Simulation summary

Ta-substituted InGaZnO4 (R3m, 25% of the Zn sublattice, 3.1×10²¹ cm⁻³) (crystal with Ga and Zn in separate layers, periodic array of neutral dopants, at the undoped r2SCAN lattice, site symmetry m) was studied in DFT-r2SCAN (remark: not checked against measurements; another form is close in energy, and other methods may prefer it), where its mean linear lattice strain if the cell were freed equals 1.459 %, its lattice strain along c if the cell were freed equals 2.009 %, its lattice strain perpendicular to c if the cell were freed equals 1.184 %, its linear lattice strain per dopant density equals 4.76 Å³ and its theoretical change in the band gap from the dopants' lattice strain alone equals -0.183 eV.
SiGe (F-43m) with Sn on 6.25% of the Ge sites (1.5×10²¹ cm⁻³) (ordered alloy, periodic array of neutral dopants, at the undoped r2SCAN lattice) was studied in DFT-r2SCAN (remark: not checked against measurements), where its mean linear lattice strain if the cell were freed equals 0.518 %, its linear lattice strain per dopant density equals 3.54 Å³ and its theoretical change in the band gap from the dopants' lattice strain alone equals 0.024 eV.
Within DFT-r2SCAN, 3C-SiC (F-43m) with Te on 1.56% of the Si sites (7.6×10²⁰ cm⁻³) (periodic array of neutral dopants, at the undoped r2SCAN lattice) (remark: not checked against measurements) is found to have a mean linear lattice strain if the cell were freed of 0.202 %, a linear lattice strain per dopant density of 2.67 Å³ and a theoretical change in the band gap from the dopants' lattice strain alone of 0.004 eV.
Within DFT-r2SCAN, Ge:Si (Fd-3m, [Si] = 6.8×10²⁰ cm⁻³, 1.56% of Ge sites) (host at its undoped r2SCAN lattice constants, with an ordered array of neutral impurities) is found to have a mean linear lattice strain if the cell were freed of -0.073 % and a linear lattice strain per dopant density of -1.07 Å³.
bulk SiGe (F-43m) in which 0.926% of the silicon sites are occupied by indium (impurity density 2.2×10²⁰ cm⁻³) (ordered alloy host at its undoped r2SCAN lattice constants, with a periodic neutral impurity array) was studied in DFT-r2SCAN (remark: not checked against measurements), where its mean linear lattice strain if the cell were freed equals 0.085 %, its linear lattice strain per dopant density equals 3.93 Å³ and its theoretical change in the band gap from the dopants' lattice strain alone equals 0.004 eV.
Hf-substituted InGaZnO4 (R3m, 25% of the Ga sublattice, 3.1×10²¹ cm⁻³) (crystal with separate Ga and Zn layers, periodically repeated neutral dopants, lattice parameters fixed at the undoped r2SCAN values) was studied in DFT-r2SCAN (remark: not checked against measurements), where its mean linear lattice strain if the cell were freed equals 1.330 %, its lattice strain along c if the cell were freed equals 1.169 %, its lattice strain perpendicular to c if the cell were freed equals 1.411 %, its linear lattice strain per dopant density equals 4.34 Å³ and its theoretical change in the band gap from the dopants' lattice strain alone equals -0.150 eV.
vanadium-doped 2H-WS2 (P63/mmc) at a doping concentration of 2.3×10²¹ cm⁻³ (12.5% of W sites) (bulk layered material, neutral dopants in a periodic supercell, r2SCAN+rVV10 lattice constants of the pristine host) was studied in r2SCAN+rVV10 (remark: not checked against measurements), where its mean linear lattice strain if the cell were freed equals -0.366 %, its lattice strain along c if the cell were freed equals -1.456 %, its lattice strain perpendicular to c if the cell were freed equals 0.179 %, its linear lattice strain per dopant density equals -1.59 Å³ and its theoretical change in the band gap from the dopants' lattice strain alone equals -0.078 eV.
GaN in the P63mc structure containing 9.2×10²⁰ zinc impurities per cubic centimeter on 2.08% of the gallium lattice positions (host at its undoped r2SCAN lattice constants, with an ordered array of neutral impurities) was studied in DFT-r2SCAN (remark: not checked against measurements), where its mean linear lattice strain if the cell were freed equals 0.036 %, its lattice strain along c if the cell were freed equals 0.079 %, its lattice strain perpendicular to c if the cell were freed equals 0.014 %, its linear lattice strain per dopant density equals 0.39 Å³ and its theoretical change in the band gap from the dopants' lattice strain alone equals -0.009 eV.
InAs (space group F-43m) doped with Tl to 1.1×10²¹ cm⁻³ (6.25% substitution of In) (neutral dopants in a periodic supercell, undoped r2SCAN+rVV10 lattice parameters) was studied in DFT-r2SCAN (remark: not checked against measurements), where its mean linear lattice strain if the cell were freed equals 0.147 %, its linear lattice strain per dopant density equals 1.32 Å³ and its theoretical change in the band gap from the dopants' lattice strain alone equals -0.024 eV.
Within DFT-r2SCAN, P42/mnm SnO2 with [Ti_Sn] = 1.1×10²¹ cm⁻³ (4.17% of Sn sites) (host at its undoped r2SCAN lattice constants, with an ordered array of neutral impurities) (remark: not checked against measurements) is found to have a mean linear lattice strain if the cell were freed of -0.185 %, a lattice strain along c if the cell were freed of -0.281 %, a lattice strain perpendicular to c if the cell were freed of -0.137 %, a linear lattice strain per dopant density of -1.61 Å³ and a theoretical change in the band gap from the dopants' lattice strain alone of 0.068 eV.
InGaZnO4 (R3m) with Ge on 25% of the In sites (3.1×10²¹ cm⁻³) (crystal with Ga and Zn in separate layers, periodic array of neutral dopants, at the undoped r2SCAN lattice) was studied in DFT-r2SCAN (remark: not checked against measurements), where its mean linear lattice strain if the cell were freed equals -0.474 %, its lattice strain along c if the cell were freed equals 0.148 %, its lattice strain perpendicular to c if the cell were freed equals -0.786 %, its linear lattice strain per dopant density equals -1.55 Å³ and its theoretical change in the band gap from the dopants' lattice strain alone equals 0.039 eV.
Within DFT-r2SCAN, bulk InP (F-43m) in which 1.56% of the indium sites are occupied by cadmium (impurity density 3.1×10²⁰ cm⁻³) (neutral dopants in a periodic supercell, undoped r2SCAN+rVV10 lattice parameters) (remark: not checked against measurements) is found to have a mean linear lattice strain if the cell were freed of -0.015 %, a linear lattice strain per dopant density of -0.48 Å³ and a theoretical change in the band gap from the dopants' lattice strain alone of 0.003 eV.
3C-SiC (F-43m) with In on 1.56% of the C sites (7.6×10²⁰ cm⁻³) (periodic array of neutral dopants, at the undoped r2SCAN lattice) was studied in DFT-r2SCAN (remark: not checked against measurements), where its mean linear lattice strain if the cell were freed equals 0.569 %, its linear lattice strain per dopant density equals 7.52 Å³ and its theoretical change in the band gap from the dopants' lattice strain alone equals 0.011 eV.
InP (space group F-43m) doped with Se to 1.2×10²¹ cm⁻³ (6.25% substitution of P) (neutral dopants in a periodic supercell, undoped r2SCAN+rVV10 lattice parameters) was studied in DFT-r2SCAN (remark: not checked against measurements; rough, as the carriers share unlike valleys), where its mean linear lattice strain if the cell were freed equals 0.587 %, its linear lattice strain per dopant density equals 4.79 Å³ and its theoretical change in the band gap from the dopants' lattice strain alone equals -0.103 eV.
Si3Ge (space group P-4m2) in which Te replaces 2.08% of the Si atoms (7.5×10²⁰ cm⁻³) (ordered alloy, periodic array of neutral dopants, site beside 2 Si and 2 Ge, at the undoped r2SCAN lattice, site symmetry mm2) was studied in DFT-r2SCAN (remark: not checked against measurements; another form is close in energy, and other methods may prefer it; rough, as the carriers share unlike valleys), where its mean linear lattice strain if the cell were freed equals 0.300 %, its lattice strain along c if the cell were freed equals 0.368 %, its lattice strain perpendicular to c if the cell were freed equals 0.266 %, its linear lattice strain per dopant density equals 3.98 Å³ and its theoretical change in the band gap from the dopants' lattice strain alone equals 0.015 eV.
Within DFT-r2SCAN, Si3Ge (P-4m2) with Te on 4.17% of the Si sites (1.5×10²¹ cm⁻³) (ordered alloy, periodic array of neutral dopants, site beside 2 Si and 2 Ge, at the undoped r2SCAN lattice, site symmetry mm2) (remark: not checked against measurements; another form is close in energy, and other methods may prefer it; rough, as the carriers share unlike valleys) is found to have a mean linear lattice strain if the cell were freed of 0.606 %, a lattice strain along c if the cell were freed of 0.666 %, a lattice strain perpendicular to c if the cell were freed of 0.575 %, a linear lattice strain per dopant density of 4.02 Å³ and a theoretical change in the band gap from the dopants' lattice strain alone of 0.036 eV.
Within DFT-r2SCAN, H-substituted InGaZnO4 (R3m, 6.25% of the O sublattice, 3.1×10²¹ cm⁻³) (crystal with Ga and Zn in separate layers, periodic array of neutral dopants, site beside 1 Ga and 3 Zn, at the undoped r2SCAN lattice) (remark: not checked against measurements) is found to have a mean linear lattice strain if the cell were freed of 0.302 %, a lattice strain along c if the cell were freed of 1.054 %, a lattice strain perpendicular to c if the cell were freed of -0.074 %, a linear lattice strain per dopant density of 0.98 Å³ and a theoretical change in the band gap from the dopants' lattice strain alone of -0.054 eV.
Within DFT-r2SCAN, bulk SiGe (F-43m) in which 1.56% of the germanium sites are occupied by antimony (impurity density 3.7×10²⁰ cm⁻³) (ordered alloy host at its undoped r2SCAN lattice constants, with a periodic neutral impurity array) (remark: not checked against measurements) is found to have a mean linear lattice strain if the cell were freed of 0.102 %, a linear lattice strain per dopant density of 2.79 Å³ and a theoretical change in the band gap from the dopants' lattice strain alone of 0.005 eV.
Within DFT-r2SCAN, Ge:Te (Fd-3m, [Te] = 2.0×10²⁰ cm⁻³, 0.463% of Ge sites) (host at its undoped r2SCAN lattice constants, with an ordered array of neutral impurities) is found to have a mean linear lattice strain if the cell were freed of 0.180 % and a linear lattice strain per dopant density of 8.87 Å³.
InP (F-43m) with Bi on 1.56% of the P sites (3.1×10²⁰ cm⁻³) (periodic array of neutral dopants, at the undoped r2SCAN+rVV10 lattice) was studied in DFT-r2SCAN (remark: not checked against measurements), where its mean linear lattice strain if the cell were freed equals 0.208 %, its linear lattice strain per dopant density equals 6.80 Å³ and its theoretical change in the band gap from the dopants' lattice strain alone equals -0.037 eV.
β-Ga2O3 (C2/m) with Mo on 1.67% of the Ga sites (6.3×10²⁰ cm⁻³) (periodic array of neutral dopants, site beside 6 O, at the undoped r2SCAN lattice) was studied in DFT-r2SCAN (remark: not checked against measurements), where its mean linear lattice strain if the cell were freed equals 0.152 %, its lattice strain along a if the cell were freed equals 0.174 %, its lattice strain along b if the cell were freed equals 0.196 %, its lattice strain normal to a and b if the cell were freed equals 0.085 %, its linear lattice strain per dopant density equals 2.39 Å³ and its theoretical change in the band gap from the dopants' lattice strain alone equals -0.035 eV.
GaAs (F-43m) with Sn on 3.7% of the Ga sites (8.1×10²⁰ cm⁻³) (periodic array of neutral dopants, at the undoped r2SCAN lattice) was studied in DFT-r2SCAN (remark: rough, as the carriers share unlike valleys), where its mean linear lattice strain if the cell were freed equals 0.533 % and its linear lattice strain per dopant density equals 6.55 Å³.
InAs (F-43m) with Si on 1.56% of the As sites (2.8×10²⁰ cm⁻³) (periodic array of neutral dopants, at the undoped r2SCAN+rVV10 lattice) was studied in DFT-r2SCAN (remark: not checked against measurements), where its mean linear lattice strain if the cell were freed equals -0.017 %, its linear lattice strain per dopant density equals -0.61 Å³ and its theoretical change in the band gap from the dopants' lattice strain alone equals 0.003 eV.
Within DFT-r2SCAN, GaAs (space group F-43m) doped with Ge to 1.4×10²¹ cm⁻³ (6.25% substitution of Ga) (host at its undoped r2SCAN lattice constants, with an ordered array of neutral impurities) (remark: rough, as the carriers share unlike valleys) is found to have a mean linear lattice strain if the cell were freed of 0.370 % and a linear lattice strain per dopant density of 2.70 Å³.